Calculated properties

At the r2SCAN level, triclinic Na₂CaP₂O₇ [P-1] shows a 1D u_rms(Na) at 0 K of 0.071 Å, a 1D u_rms(Ca) at 0 K of 0.049 Å, a 1D u_rms(P) at 0 K of 0.044 Å and a 1D u_rms(O) at 0 K of 0.063 Å. At the r2SCAN and r2SCAN+rVV10 level, trigonal Ca(SCN)₂·4H₂O [P3₂21] shows a max. polar LO freq. of 3633 cm-1. At the r2SCAN level, Zr6RuTe2 [P-62m] shows a N(EF) including spin-orbit coupling of 0.67 per eV per atom. According to r2SCAN, LaNi2B2C [I4/mmm] has a ħω_p of 4.6 eV, a vF,rms of 0.52 ×10⁶ m/s, a spin-summed density of states at the Fermi energy of 0.35 per eV per atom, an electron–phonon coupling constant λ of 0.32, an electron-phonon coupling parameter for transport of 0.36 and a phonon energy at which the cumulative transport electron-phonon coupling reaches half its total of 20 meV. At the HSE06 + SOC level, AsTeSe2 [P1] shows an intrinsic carrier concentration at 900 K of 3.4e+16 cm⁻³. According to r2SCAN, paraelectric LiTaO₃ (remark: has imaginary modes) has a maximum imaginary frequency in the phonon spectrum (given as negative) of -172 cm-1 and an upper limit of the phonon spectrum of 917 cm-1. At the r2SCAN level, hexagonal Na₆BeS₄ [P6₃mc] shows an isochoric specific heat capacity (298 K) of 0.909 J/g·K. According to r2SCAN, orthorhombic CdGeN₂ [Pna2₁] has a mean Cd on-site force constant of 139 N/m, a mean Ge on-site force constant of 425 N/m and a mean N on-site force constant of 286 N/m. According to r2SCAN, orthorhombic Y₃TaO₇ [Cmcm] (remark: has imaginary modes) has an electronic dielectric constant of 4.25, an optical refractive index of 2.06, a birefringence of 0.044, a normal-incidence reflectance below the band gap of 0.120, a clamped-ion polarisability of 18.0 Å³ per formula unit and a max. polar LO freq. of 745 cm-1. According to r2SCAN + SOC, p-type carriers in CuAu-type CuInTe₂ (remark: The undoped crystal's own electrons and holes change the coefficient by 10 μV/K or more up to 10¹⁸ per cm³ at 300 K, up to 10¹⁹ at 600 K and up to 10²⁰ at 900 K, and the second set's often at heavier doping and lower temperature too. Those values, of which some even have their sign reversed, hang on the gap, and on giving electrons and holes the same relaxation time. r2SCAN usually makes a gap too narrow. HSE06 gives these bands a gap of 0.63 eV) has a peak thermoelectric power factor per relaxation time at room temperature of 5.0 ×10¹⁰ W/(m K² s), a peak thermoelectric power factor per relaxation time at 600 K of 17 ×10¹⁰ W/(m K² s) and a peak thermoelectric power factor per relaxation time at 900 K of 37 ×10¹⁰ W/(m K² s). According to HSE06 + SOC, p-type carriers in stannite Cu₂HgSnTe₄ has a S (600 K, doping 1e+18 cm⁻³) of -54 μV K⁻¹, a S (600 K, doping 1e+19 cm⁻³) of 224 μV K⁻¹, a S (600 K, doping 1e+20 cm⁻³) of 149 μV K⁻¹ and a S (600 K, doping 1e+21 cm⁻³) of 55 μV K⁻¹. At the r2SCAN+U level, tetragonal FeScTeO₆ [P4₂nm] (at a temperature of 300 K) shows a 3rd-order/2nd-order force ratio in percent for thermal displacements with classical statistics of 13, a percentage of the inverse lifetime of heat-carrying phonons due to four-phonon collisions of 3 and a wave-like tunneling share of κL in percent of 3. According to HSE06 + SOC, n-type carriers in trigonal Zn₅Te₄Se [P3m1] has a S (600 K, doping 1e+18 cm⁻³) of -366 μV K⁻¹, a S (600 K, doping 1e+19 cm⁻³) of -174 μV K⁻¹ and a S (600 K, doping 1e+20 cm⁻³) of -37 μV K⁻¹. At the r2SCAN level, trigonal Ba₂H₃Br [P-3m1] shows a wavenumber ν̃ of the most intense IR line of 474 cm-1, an infrared intensity IIR of the strongest IR-active phonon of 6240 km/mol, a total infrared absorption intensity of 11124 km/mol and a max. polar LO freq. of 996 cm-1. At the r2SCAN level, orthorhombic CoAs [Pnma] shows a root-mean-square displacement of cobalt atoms along a at 298 K of 0.063 Å, a root-mean-square displacement of cobalt atoms along b at 298 K of 0.077 Å, a u_rms of Co along c at 298 K of 0.073 Å, a root-mean-square displacement of arsenic atoms along a at 298 K of 0.068 Å, a root-mean-square displacement of arsenic atoms along b at 298 K of 0.063 Å and a u_rms of As along c at 298 K of 0.064 Å. According to r2SCAN + SOC, p-type carriers in rhombohedral Cu₃VTeS₃ [R3m] (remark: The undoped crystal's own electrons and holes change the coefficient by 10 μV/K or more up to 10¹⁸ per cm³ at 900 K, and the second set's often at heavier doping and lower temperature too. Those values hang on the gap, and on giving electrons and holes the same relaxation time. r2SCAN usually makes a gap too narrow. HSE06 gives these bands a gap of 1.56 eV) has a S (300 K, doping 1e+18 cm⁻³) of 436 μV K⁻¹, a S (300 K, doping 1e+19 cm⁻³) of 245 μV K⁻¹, a S (300 K, doping 1e+20 cm⁻³) of 108 μV K⁻¹ and a S (300 K, doping 1e+21 cm⁻³) of 58 μV K⁻¹. At the r2SCAN+rVV10 level, trigonal CaMn₂Bi₂ [P-3m1] (at a temperature of 300 K) shows a 50% thermal conductivity accumulation frequency at 100 nm grain size of 46 cm-1 and a 90% thermal conductivity accumulation frequency at 100 nm grain size of 77 cm-1. According to HSE06 + SOC, electrons in BaYCuSeS2 [Cmcm] has a S (600 K, doping 1e+18 cm⁻³) of -527 μV K⁻¹, a S (600 K, doping 1e+19 cm⁻³) of -331 μV K⁻¹ and a S (600 K, doping 1e+20 cm⁻³) of -150 μV K⁻¹. According to r2SCAN+U, orthorhombic CdV₃O₇ [Pnma] has a net magnetization of 0.27 Bohr magnetons per atom. At the r2SCAN level, hexagonal Nd₄MnOSe₆ [P6₃mc] shows a mean vibrational wavenumber of the Nd sublattice of 106 cm-1, a mean vibrational wavenumber of the Mn sublattice of 126 cm-1, a mean vibrational wavenumber of the O sublattice of 374 cm-1 and a mean vibrational wavenumber of the Se sublattice of 132 cm-1. At the r2SCAN level, tetragonal AgCuGa₂Se₄ [I-4] shows a temperature derivative of the energy gap at room temperature of -0.10 meV/K, a band gap ZPR of -44 meV, a ΔEg at room temperature relative to the static-lattice gap of -52 meV, a change in band gap from 0 to 300 K of -8 meV and an orientationally averaged clamped-ion permittivity of 8.90. At the HSE06 + SOC level, electrons in 2H-MoSeS [P63mc] shows a S (300 K, doping 1e+18 cm⁻³) of -594 μV K⁻¹, a S (300 K, doping 1e+19 cm⁻³) of -398 μV K⁻¹, a S (300 K, doping 1e+20 cm⁻³) of -215 μV K⁻¹ and a S (300 K, doping 1e+21 cm⁻³) of -86 μV K⁻¹. According to r2SCAN+rVV10 and r2SCAN, rhombohedral Rb₄CaBr₆ [R-3c] has a wavenumber ν̃ of the most intense IR line of 199 cm-1, an infrared intensity IIR of the strongest IR-active phonon of 206 km/mol, a total infrared absorption intensity of 834 km/mol and a max. polar LO freq. of 224 cm-1. At the r2SCAN+rVV10 level, rhombohedral KErTe₂ [R-3m] (at a temperature of 300 K) shows a κL along a of 3.7 W/mK, a lattice thermal conductivity along the b axis of 3.7 W/mK and a κL along c of 2.0 W/mK.